Calculated properties

Sr₂Ru₂NiIrAs₄ (C222) by HSE06 (remark: without LO-TO splitting) => highest zone-center phonon 285 cm-1